Simulation summary

According to DFT-PBEsol, Rh4PdGa5 (P4/mmm) has a lowest optical phonon at the zone centre (negative if imaginary) of 47.04 cm⁻¹. According to optB88-vdW, the V_Si^{0} defect (site 7 of 8) in GeSi4C2 (Cm) (42-site supercell, all Δμ = 0 relative to the elemental phases) (remark: doubtful: it includes the strain energy of another functional's geometry) has a formation energy of 1.28 eV. According to DFT-HSE06, Cu7Zn2Ga2(010) (Imm2) (16.2 Å slab) has a calculated band gap of 0.00 eV. At the DFT-PBEsol level, the Te_P defect (site 2 of 2) in Ga4NP3 (Pmm2) (1-in-12 replacement) shows a density of states within about 0.4 eV of the Fermi level of 0.104 states/eV per atom. According to HSEsol, TiNi3Al4(100) (I4/mmm) (9.7 Å slab) (remark: doubtful: it includes the strain energy of another functional's geometry) has a surface energy of 1.96 J/m². According to DFT-PBEsol, Co2Al3(10-11) (R-3m) (4.7 Å slab) has a net magnetic moment of 0.36 μB per atom. At the r²SCAN+rVV10 level, LaNiGe2 (Pnma) shows a density of states within about 0.4 eV of the Fermi level of 0.390 states/eV per atom. At the DFT-PBEsol level, the Sc_Ca defect in scheelite-type calcium tungstate (1-in-8 replacement) shows a net spin moment of the cell of 1 μB and a largest spin moment on one atom of 0.162 μB. At the r²SCAN+SOC level, Mg6PtAg2(10-11) (P-3m1) (11.0 Å slab) shows a work function of 3.33 eV. At the DFT-r2SCAN level, the Rb_Ba defect in BaCu3O4 (Cmmm) (1-in-4 replacement) shows a substitution energy of 3.30 eV. At the DFT-HSE06 level, the V_Sn^{0} defect (site 2 of 2) in Y8InSn5 (I-4) (28-site supercell, all Δμ = 0 relative to the elemental phases) (remark: doubtful: it includes the strain energy of another functional's geometry) shows a formation energy of 2.76 eV. At the DFT-r2SCAN level, the Cd_Mg defect (next to 12 Mg) in Mg7Sb (Fm-3m) (1-in-28 replacement) shows a lattice constant a of 8.939 Å, a mean distance from the doped site to its 12 nearest neighbours of 3.140 Å and a change in volume per atom of -0.791 %. At the r²SCAN+SOC level, a neutral Mo vacancy (next to 7 Ge and 2 Si) in TaMo3Si2Ge6 (Pm) (24-atom cell, from the pure elements) (remark: doubtful: it includes the strain energy of another functional's geometry) shows a formation energy of 3.08 eV. At the DFT-HSE06 level, Fe2Ni5 (C2/c) shows a calculated band gap of 0.00 eV. According to HSEsol, the Vac_Sn^{0} defect in V6AlSn (Pm-3) (supercell of 32 atoms) has a density of states within about 0.4 eV of the Fermi level of 1.048 states/eV per atom. According to vdW-DF-C09, KPb2C2O6F (P63/mmc) has a mean electron effective mass of 0.56 electron masses. According to DFT-r2SCAN, Sr2Ni3Pd3Sn (P1) has a bulk modulus of 91 GPa. According to LAK, the Ba_Mg defect in MgRh2 (Fd-3m) (1-in-8 replacement) (remark: doubtful: it includes the strain energy of another functional's geometry) has a substitution energy of 1.00 eV. At the rVV10 level, Zr2TiSe6 (P-31m) shows a density of states within about 0.2 eV of the Fermi level of 0.149 states/eV per atom, a shear modulus (Hill average) of 22.16 GPa, a Young's modulus (Hill average) of 55.19 GPa, an elastic constant C11 of 104.8 GPa, an elastic constant C12 of 25.36 GPa and an elastic constant C13 of 13.12 GPa. According to PET-MAD-S 1.6 (machine-learned potential), the Pt_Zr^{0} defect in ZrPt6Al (P4/mmm) (32-site supercell, all Δμ = 0 relative to the elemental phases) has a formation energy of 4.56 eV. At the DFT-r2SCAN level, Mg5Ni (P-62m) shows a density of states within about 0.4 eV of the Fermi level of 0.423 states/eV per atom. At the DFT-r2SCAN level, the V_Cu^{0} defect (8-fold site) in YCu3Al2 (Cmmm) (supercell of 36 atoms) shows a mean outward shift of the defect site's first shell of neighbours of -0.029 Å and a largest shift of a host atom of 0.059 Å. At the OFR2 level, the (100) surface of Sc4TiN4 (I4/m) (13.9 Å film) shows a work function of 2.38 eV. At the rev-vdW-DF2 level, a (110) film of V2Mo (about 11 Å thick, with Nb for the outermost V) shows a calculated band gap of 0.00 eV.